Calculated properties

With RPBE on r2SCAN geometries, we obtain for Rh substituting for Ta in amorphous Cu50Ta50 (sample mean, one value per site) (remark: the same calculation in r2SCAN missed its lab check; a learned potential made the glass; only 2 sites gave a value; sites were chosen for an easy hop of the host's atom) an activation energy of the vacancy hop relative to Ta's own (barrier difference less binding) of 0.69 eV.
Calculations on Rh substituting for Ta in amorphous Ir45Ta55 (sample mean, one value per site) with PBEsol on r2SCAN geometries (remark: the same calculation in r2SCAN missed its lab check; a learned potential made the glass; only 2 sites gave a value; sites were chosen for an easy hop of the host's atom) yield an activation energy of the vacancy hop relative to Ta's own (barrier difference less binding) of 0.80 eV.
With PBEsol on r2SCAN geometries, we obtain for Ge substituting for Ta in amorphous Ru50Ta50 (sample mean, one value per site) (remark: the same calculation in r2SCAN missed its lab check; a learned potential made the glass; only 1 site gave a value; sites were chosen for an easy hop of the host's atom) an activation energy of the vacancy hop relative to Ta's own (barrier difference less binding) of -1.22 eV.
Calculations on Ru substituting for Ta in amorphous Ni50Ta50 (sample mean, one value per site) with RPBE on r2SCAN geometries (remark: the same calculation in r2SCAN missed its lab check; a learned potential made the glass; only 2 sites gave a value; sites were chosen for an easy hop of the host's atom) yield an activation energy of the vacancy hop relative to Ta's own (barrier difference less binding) of 0.93 eV.
Calculations on Sn on Ta's site in amorphous Ru50Ta50 (mean over sites) with PBEsol on r2SCAN geometries (remark: the same calculation in r2SCAN missed its lab check; a learned potential made the glass; only 2 sites gave a value; sites were chosen for an easy hop of the host's atom) yield an activation energy of the vacancy hop relative to Ta's own (barrier difference less binding) of -0.77 eV.
With PBEsol on r2SCAN geometries, we obtain for Sn substituting for Ta in amorphous Cu50Ta50 (sample mean, one value per site) (remark: the same calculation in r2SCAN missed its lab check; a learned potential made the glass; only 2 sites gave a value; sites were chosen for an easy hop of the host's atom) an activation energy of the vacancy hop relative to Ta's own (barrier difference less binding) of -0.55 eV.
With RPBE on r2SCAN geometries, we obtain for Ru substituting for Ta in amorphous Ir45Ta55 (sample mean, one value per site) (remark: the same calculation in r2SCAN missed its lab check; a learned potential made the glass; only 2 sites gave a value; sites were chosen for an easy hop of the host's atom) an activation energy of the vacancy hop relative to Ta's own (barrier difference less binding) of 0.97 eV.
With PBEsol on r2SCAN geometries, we obtain for Ir substituting for Ta in amorphous Ru50Ta50 (sample mean, one value per site) (remark: the same calculation in r2SCAN missed its lab check; a learned potential made the glass; only 1 site gave a value; sites were chosen for an easy hop of the host's atom) an activation energy of the vacancy hop relative to Ta's own (barrier difference less binding) of 0.43 eV.
Calculations on Au substituting for Ta in amorphous Ta4N5 (sample mean, one value per site) with RPBE on r2SCAN geometries (remark: not checked against measurements; a learned potential made the glass; some hops differ from the host atom's; only 1 site gave a value; sites were chosen for an easy hop of the host's atom) yield an activation energy of the vacancy hop relative to Ta's own (barrier difference less binding) of 0.65 eV.
With DFT (r2SCAN), we obtain for Y substituting for Ta in amorphous Ru50Ta50 (sample mean, one value per site) (remark: this method missed its lab check; a learned potential made the glass; only 1 site gave a value; sites were chosen for an easy hop of the host's atom) an activation energy of the vacancy hop relative to Ta's own (barrier difference less binding) of -1.18 eV.
With PBEsol on r2SCAN geometries, we obtain for Ge on Ta's site in amorphous TaN (mean over sites) (remark: not checked against measurements; a learned potential made the glass; some hops don't start from their lowest state; some hops end in hardly any well; the glass settled further at some sites; some hops differ from the host atom's; sites were chosen for an easy hop of the host's atom) an activation energy of the vacancy hop relative to Ta's own (barrier difference less binding) of -1.33 eV.
Calculations on Y on Ta's site in amorphous Ta2N (mean over sites) with PBEsol on r2SCAN geometries (remark: not checked against measurements; a learned potential made the glass; some hops end in hardly any well; only 1 site gave a value; sites were chosen for an easy hop of the host's atom) yield an activation energy of the vacancy hop relative to Ta's own (barrier difference less binding) of -1.06 eV.
Calculations on Mo substituting for Ta in amorphous Cu50Ta50 (sample mean, one value per site) with DFT (r2SCAN) (remark: this method missed its lab check; a learned potential made the glass; some hops don't start from their lowest state; only 2 sites gave a value; sites were chosen for an easy hop of the host's atom) yield an activation energy of the vacancy hop relative to Ta's own (barrier difference less binding) of 0.60 eV.
Calculations on Pd substituting for Ta in amorphous TaN (sample mean, one value per site) with DFT (r2SCAN) (remark: not checked against measurements; a learned potential made the glass; some hops differ from the host atom's; some hops end in hardly any well; only 2 sites gave a value; sites were chosen for an easy hop of the host's atom) yield an activation energy of the vacancy hop relative to Ta's own (barrier difference less binding) of -1.83 eV.
With DFT (r2SCAN), we obtain for Cu substituting for Ta in amorphous Cu50Ta50 (sample mean, one value per site) (remark: this method missed its lab check; a learned potential made the glass; only 2 sites gave a value; sites were chosen for an easy hop of the host's atom) an activation energy of the vacancy hop relative to Ta's own (barrier difference less binding) of 0.25 eV.
Calculations on Ir on Ta's site in amorphous Ir45Ta55 (mean over sites) with RPBE on r2SCAN geometries (remark: the same calculation in r2SCAN missed its lab check; a learned potential made the glass; only 2 sites gave a value; sites were chosen for an easy hop of the host's atom) yield an activation energy of the vacancy hop relative to Ta's own (barrier difference less binding) of 0.92 eV.
Calculations on Ru substituting for Ta in amorphous Cu50Ta50 (sample mean, one value per site) with PBEsol on r2SCAN geometries (remark: the same calculation in r2SCAN missed its lab check; a learned potential made the glass; only 2 sites gave a value; sites were chosen for an easy hop of the host's atom) yield an activation energy of the vacancy hop relative to Ta's own (barrier difference less binding) of 1.01 eV.
With DFT (r2SCAN), we obtain for Mo substituting for Ta in amorphous Ir45Ta55 (sample mean, one value per site) (remark: this method missed its lab check; a learned potential made the glass; only 2 sites gave a value; sites were chosen for an easy hop of the host's atom) an activation energy of the vacancy hop relative to Ta's own (barrier difference less binding) of 0.87 eV.